{"compound": "W", "method": "r2SCAN+D3(BJ)-ATM+SOC", "computed Eg [eV]": 0.00, "lab value": "band gap = 0 eV (a metal, no gap)"}
{"compound": "AuAgIn", "space_group": "No. 129", "method": "BEEF-vdW", "average DOS within approximately ±0.2 eV of the Fermi level [states/eV per atom]": 0.335}
{"compound": "(001)-oriented CrB-type SrGe surface", "system": "6.2 Å film", "method": "DFT-PBEsol", "surface energy σ [J/m2]": 0.77}
{"compound": "OsOCl2", "space_group": "No. 71", "method": "r2SCAN+D3(BJ)", "remark": "doubtful", "average DOS within approximately ±0.4 eV of the Fermi level [states/eV per atom]": 0.247}
{"compound": "(010)-oriented In2Ga2N3As surface", "space_group": "No. 8", "system": "6.8 Å film", "method": "DFT-r2SCAN", "VBM depth below vacuum [eV]": 5.16}
{"compound": "HfGa2-type TiAl2", "system": "Mg-on-Ti substitution, 25% Mg", "method": "HISS", "average DOS within approximately ±0.4 eV of the Fermi level [states/eV per atom]": 0.288}
{"compound": "Mo2C", "space_group": "No. 162", "system": "Mn-on-Mo substitution, 1 in 18", "method": "DFT-PBEsol", "a [Å]": 5.162, "unit cell dimension c [Å]": 4.718, "average distance from the dopant site to its 3 nearest neighbors [Å]": 2.003, "volume change per atom [%]": -0.990}
{"compound": "Sn2Ge5", "space_group": "P-1", "system": "Sb substituting for Ge (site 2 of 5), 1 in 20", "method": "DFT-PBEsol", "remark": "doubtful", "substitutional energy [eV]": 0.49}